Computed values

We ran r2SCAN meta-GGA on interstitial hydrogen in amorphous InGaZnO4 quenched at 270 K/ps (average of (1 In, 1 Ga, 2 Zn)-coordinated O sites) (remark: a learned potential made the glass; not checked against measurements) and found that its ΔE relative to the O-site average, q = +1 is 0.08 eV.